Simulation summary

The (100) surface of U2Ir2Sn (P4/mbm) (3.8 Å film) was studied in PET-OMat-S (machine-learned potential), where its surface energy γ equals 1.5 J/m^2. A (100) slab of Nb2WSi2 (#127) (13.1 Å thick layer) was studied in DFT-HSE06 (remark: doubtful: it includes the strain energy of another functional's geometry), where its surface energy γ equals 2.6 J/m^2. Within DFT-PBEsol, the (110) surface of TiMo2Al (F-43m) (6.6 Å film) is found to have a surface energy γ of 2.3 J/m^2. Within r²SCAN+D3(BJ), the (001) surface of Pd6CuAl2 (Fmmm) (12.1 Å film) is found to have a surface energy γ of 2.1 J/m^2. Within r²SCAN+D3(BJ), a (10-11) slab of Cu7Al6 (#166) (12.4 Å thick layer) is found to have a surface energy γ of 1.7 J/m^2. Within DFT-r2SCAN, a (010) slab of β-RbCO2 (22.6 Å thick layer) is found to have a surface energy γ of 1.5 J/m^2. A (110) slab of SrHN (#107) (10.6 Å thick layer) was studied in DFT-r2SCAN, where its surface energy γ equals 0.3 J/m^2. A (010) slab of alpha-BaCu2Se2 (8.3 Å thick layer) was studied in DFT-r2SCAN, where its surface energy γ equals 0.6 J/m^2. The (110) surface of CdSbO2Cl (P21/m) (13.2 Å film) was studied in CHGNet 0.3.0 (machine-learned potential), where its surface energy γ equals 0.2 J/m^2. Within r²SCAN+D3(BJ)-ATM+SOC, a (100) slab of stannite CuZn2InS4 (#121) (13.6 Å thick layer) (remark: doubtful: it includes the strain energy of another functional's geometry) is found to have a surface energy γ of 1.2 J/m^2. Within DFT-PBEsol, a (100) slab of TlAuI6 (#12) (21.6 Å thick layer) is found to have a surface energy γ of 0.2 J/m^2. Within DFT-HSE06, the (10-10) surface of FeCoNi2 (P-3m1) (4.3 Å film) (remark: doubtful: it includes the strain energy of another functional's geometry) is found to have a surface energy γ of 1.7 J/m^2. Within PET-OMAD-S (machine-learned potential), a (11-20) slab of CsPbTlCl6 (#149) (10.8 Å thick layer) is found to have a surface energy γ of 0.1 J/m^2. The (11-20) surface of SrCrF6 (R-3m) (10.7 Å film) was studied in MACE-MPA-0 (machine-learned potential), where its surface energy γ equals 0.0 J/m^2. A (010) slab of Co5Pt6Cu (#65) (11.4 Å thick layer) was studied in DFT-r2SCAN, where its surface energy γ equals 2.1 J/m^2. A (100) slab of Ta3Mo (#139) (6.9 Å thick layer) was studied in DFT-PBEsol, where its surface energy γ equals 2.8 J/m^2. Within DFT (LDA), the (100) surface of Rb3Cd2Cl7 (I4/mmm) (7.8 Å film) is found to have a surface energy γ of 0.3 J/m^2. A (010) slab of Ga2BiSbO8 (#65) (10.0 Å thick layer) was studied in DFT-r2SCAN, where its surface energy γ equals 0.7 J/m^2. The (010) surface of Sr2YTaO6 (P21/c) (8.8 Å film) was studied in DFT-HSE06, where its surface energy γ equals 1.2 J/m^2. A (110) slab of CaPb (#123) (10.1 Å thick layer) was studied in r²SCAN+SOC (remark: doubtful: it includes the strain energy of another functional's geometry), where its surface energy γ equals 0.5 J/m^2. Within DFT-HSE06, a (110) slab of HfTi2AlN (#63) (8.9 Å thick layer) (remark: doubtful: it includes the strain energy of another functional's geometry) is found to have a surface energy γ of 2.5 J/m^2. Within DFT (LDA), the (110) surface of AlN (P42/mnm) (9.4 Å film) (remark: doubtful: it includes the strain energy of another functional's geometry) is found to have a surface energy γ of 2.6 J/m^2. The (10-10) surface of Sr2Pt3Zn6 (P-62m) (20.0 Å film) was studied in r²SCAN+SOC (remark: doubtful: it includes the strain energy of another functional's geometry), where its surface energy γ equals 1.0 J/m^2. Within DFT (LDA), a (100) slab of Ti2Pt3Zn (#12) (4.1 Å thick layer) (remark: doubtful: it includes the strain energy of another functional's geometry) is found to have a surface energy γ of 2.4 J/m^2.